Computed values

crystal & space group & case & functional & result & experiment \\
\hline
AuCuAl & F-43m, cubic & - & WC & electronic DOS in a window of about ±0.2 eV centered on the Fermi energy 0.361 states/eV per atom; mean carrier speed at the Fermi energy 11.60 10⁵ m/s & - \\
Heusler HfNi2Al & Fm-3m & - & DFT-LDA & electronic DOS in a window of about ±0.2 eV centered on the Fermi energy 0.694 states/eV per atom; mean carrier speed at the Fermi energy 3.866 10⁵ m/s; Hill-averaged shear modulus G$_{H}$ 49.75 GPa; E$_{VRH}$ 137.2 GPa; C11 253.3 GPa; C12 156.4 GPa & - \\
Pt & Fm-3m & - & DFT-LDA & electronic DOS in a window of about ±0.2 eV centered on the Fermi energy 1.736 states/eV per atom; mean carrier speed at the Fermi energy 4.439 10⁵ m/s; direction-averaged Drude plasma frequency 9.101 eV; bulk resistivity × MFP, directional mean 3.376 10⁻¹⁶ Ω m² & plasma energy = 5.1 eV \\
TiNbB & P3m1 & on the lattice of TiNbC & vdW-DF-cx & electronic DOS in a window of about ±0.2 eV centered on the Fermi energy 0.709 states/eV per atom; mean carrier speed at the Fermi energy 2.761 10⁵ m/s & - \\